HSE06 gives an O vacancy near the interface of orthorhombic Hf<sub>0.5</sub>Zr<sub>0.5</sub>O<sub>2</sub>(100) on amorphous SiO<sub>2</sub> (0.3 Å into the orthorhombic Hf0.5Zr0.5O2 from interface 1, at a site bonded to 1 Hf + 1 Si + 1 Zr) (remark: one site in one model; a metastable level; this method missed its lab check; includes rebonding) a vertical level above valence band of orthorhombic Hf0.5Zr0.5O2 (charge 0 to +1) of 0.69 eV, a reorganization energy in the final charge state, q = 0 → +1 of 2.38 eV and a mass-weighted displacement ΔQ between charge states +1 and 0 of 13.3 amu^½ Å.